Calculated properties

Task: estimate the PET-OMAD-S (machine-learned potential) result for the (010) surface of monoclinic Cu2GeS3 (Cc) (11.1 Å film).
Answer: surface energy 0.43 J/m2

Task: estimate the DFT-PBEsol result for the (001) surface of rutile WO2 (P42/mnm) (6.7 Å film).
Answer: surface energy 1.86 J/m2

Q: What does DFT (LDA) give for orthorhombic MgW(100) surface (Cmmm, No. 65) (8.4 Å slab) (remark: doubtful: it includes the strain energy of another functional's geometry)?
A: The surface energy is 2.20 J/m2.

Q: What does CHGNet 0.3.0 (machine-learned potential) give for orthorhombic Zn3S2Se(010) surface (Imm2, No. 44) (11.6 Å slab)?
A: The surface energy is 0.35 J/m2.

Q: What does DFT-PBE give for monoclinic Co3Ni2Si10(100) surface (C2/m, No. 12) (11.0 Å slab)?
A: The surface energy is 1.69 J/m2.

Task: estimate the WC result for tetragonal AgAl(001) surface (I4_1/amd, No. 141) (10.5 Å slab) (remark: doubtful: it includes the strain energy of another functional's geometry).
Answer: surface energy 1.14 J/m2

Q: What does SevenNet-l3i5 (machine-learned potential) give for tetragonal MoCrAl(110) surface (I4mm, No. 107) (10.8 Å slab)?
A: The surface energy is 1.94 J/m2.

Q: What does DFT (LDA) give for rhombohedral OsPt4(10-11) surface (R-3m, No. 166) (4.8 Å slab) (remark: doubtful: it includes the strain energy of another functional's geometry)?
A: The surface energy is 2.63 J/m2.

Q: What does PET-MAD-S 1.6 (machine-learned potential) give for the (010) surface of Ta2NbTe6 (C2/m) (3.6 Å film)?
A: The surface energy is 0.37 J/m2.

Q: What does r²SCAN+rVV10 give for rock-salt SnSe(110) surface (10.5 Å slab) (remark: doubtful: it includes the strain energy of another functional's geometry)?
A: The surface energy is 0.55 J/m2.

Q: What does DFT-PBE give for tetragonal ordered W0.5Mo0.5Si2(110) surface (P4/mmm, No. 123) (9.0 Å slab) (remark: doubtful: it includes the strain energy of another functional's geometry)?
A: The surface energy is 2.22 J/m2.

Task: estimate the PET-MAD-S 1.6+D3(BJ) (machine-learned potential) result for tetragonal YScN2(100) surface (P4/nmm, No. 129) (10.1 Å slab).
Answer: surface energy 2.69 J/m2

Q: What does DFT-PBE give for hexagonal ordered Ta0.5Nb0.5C(11-20) surface (P-6m2, No. 187) (7.4 Å slab)?
A: The surface energy is 2.29 J/m2.

Task: estimate the DFT-PBEsol result for the (101) surface of Ni2TlS2 (I4/mmm) (7.1 Å film).
Answer: surface energy 0.49 J/m2

Q: What does DFT-PBEsol give for monoclinic ordered Hf0.8Zr0.2C(110) surface (C2/m, No. 12) (6.2 Å slab)?
A: The surface energy is 3.81 J/m2.

Task: estimate the DFT (r2SCAN) result for tetragonal ScTaO4(100) surface (I-4m2, No. 119) (3.9 Å slab).
Answer: surface energy 0.80 J/m2

Q: What does PW91 give for monoclinic SnGe2SeTe2(010) surface (Cm, No. 8) (4.2 Å slab) (remark: doubtful: it includes the strain energy of another functional's geometry)?
A: The surface energy is 0.16 J/m2.

Task: estimate the PET-OMat-S (machine-learned potential) result for orthorhombic CsCuCl2Br(100) surface (Cmcm, No. 63) (7.2 Å slab).
Answer: surface energy 0.11 J/m2

Q: What does DFT-PBE give for matlockite-type SrFBr(100) surface (10.4 Å slab)?
A: The surface energy is 0.45 J/m2.

Q: What does DFT-PBEsol give for hexagonal ZrSiC2(10-10) surface (P6_3mc, No. 186) (14.3 Å slab)?
A: The surface energy is 1.03 J/m2.

Task: estimate the DFT-PBEsol result for 2-MnP4(010) surface (P-1, No. 2) (16.1 Å slab) (remark: doubtful).
Answer: surface energy 1.10 J/m2

Task: estimate the DFT-PBE result for cubic Ni2InSn(110) surface (Fm-3m, No. 225) (4.5 Å slab).
Answer: surface energy 0.64 J/m2

Task: estimate the PBE+D3(BJ) result for tetragonal Bi2O2S(100) surface (I4/mmm, No. 139) (5.7 Å slab) (remark: doubtful: it includes the strain energy of another functional's geometry).
Answer: surface energy 1.07 J/m2

Task: estimate the PET-OMAD-S (machine-learned potential) result for the (100) surface of Hf2TaC3 (C2/m) (6.8 Å film).
Answer: surface energy 1.95 J/m2

Q: What does PET-OMat-S (machine-learned potential) give for orthorhombic Ag3Sb(100) surface (Pmmn, No. 59) (4.8 Å slab)?
A: The surface energy is 0.45 J/m2.

Q: What does PBE+D3(BJ) give for cubic Mg2AgZn(110) surface (Fm-3m, No. 225) (14.1 Å slab) (remark: doubtful: it includes the strain energy of another functional's geometry)?
A: The surface energy is 1.15 J/m2.

Task: estimate the PET-OMAD-S+D3(BJ) (machine-learned potential) result for trigonal CaCd2As2(11-20) surface (P-3m1, No. 164) (6.7 Å slab).
Answer: surface energy 1.10 J/m2

Task: estimate the PET-OMat-S (machine-learned potential) result for β-NaFeO2-type ZnGeN2(100) surface (8.2 Å slab).
Answer: surface energy 1.50 J/m2

Q: What does MACE-MPA-0 (machine-learned potential) give for the (010) surface of RuRhCoAl3 (Amm2) (10.3 Å film)?
A: The surface energy is 2.21 J/m2.

Q: What does DFT-PBEsol give for cubic RuAg2(111) surface (Fm-3m, No. 225) (14.4 Å slab) (remark: doubtful: it includes the strain energy of another functional's geometry)?
A: The surface energy is 0.98 J/m2.

Q: What does DFT (LDA) give for the (010) surface of Hg4S2SeTe (Cm) (4.3 Å film) (remark: doubtful: it includes the strain energy of another functional's geometry)?
A: The surface energy is 0.35 J/m2.

Measurements on Al2O3 (phase not stated) find a mean surface energy of 0.905 J/m² (face).
Task: estimate the rigid-ion Morse (force field) result for theta-Al2O3(001) surface (C2/m, No. 12) (16.4 Å slab).
Answer: surface energy 2.47 J/m2